## Y2PtZn16 (space group No. 160)
r²SCAN results
shear modulus: 51.7 GPa
Young's modulus: 132 GPa
Poisson coefficient: 0.28
mass density: 8.01 g/cm^3
inverse volume compressibility: 100 GPa
universal anisotropy index A^U: 0.10

## VMnRh6 (space group No. 123)
r²SCAN results
shear modulus: 139 GPa
Young's modulus: 351 GPa
Poisson coefficient: 0.26
mass density: 11 g/cm^3
inverse volume compressibility: 245 GPa
universal anisotropy index A^U: 0.47

## LaPtAl5 (space group No. 123)
r²SCAN results
shear modulus: 62.0 GPa
Young's modulus: 152 GPa
Poisson coefficient: 0.22
mass density: 5.71 g/cm^3
inverse volume compressibility: 91.6 GPa
universal anisotropy index A^U: 0.20

## Ba2TiOF6 (space group No. 9)
r²SCAN results
shear modulus: 29.8 GPa
Young's modulus: 77.0 GPa
Poisson coefficient: 0.29
mass density: 4.89 g/cm^3
inverse volume compressibility: 61.6 GPa
universal anisotropy index A^U: 0.29

## Sc2Ta2C3 (space group No. 12)
r²SCAN results
shear modulus: 132 GPa
Young's modulus: 316 GPa
Poisson coefficient: 0.20
mass density: 8.55 g/cm^3
inverse volume compressibility: 168 GPa
universal anisotropy index A^U: 0.46

## La4PtTe2S (space group No. 10)
r²SCAN+rVV10 results
shear modulus: 28.9 GPa
Young's modulus: 75.5 GPa
Poisson coefficient: 0.31
mass density: 7.12 g/cm^3
inverse volume compressibility: 64.4 GPa
universal anisotropy index A^U: 0.84

## Ag2FeGeSe4 (space group No. 31)
r²SCAN results
shear modulus: 15.6 GPa
Young's modulus: 42.6 GPa
Poisson coefficient: 0.37
mass density: 5.53 g/cm^3
inverse volume compressibility: 52.7 GPa
universal anisotropy index A^U: 0.48

## Ca5Ga2Al (space group No. 140)
r²SCAN results
shear modulus: 20.0 GPa
Young's modulus: 49.8 GPa
Poisson coefficient: 0.25
mass density: 2.55 g/cm^3
inverse volume compressibility: 32.5 GPa
universal anisotropy index A^U: 1.1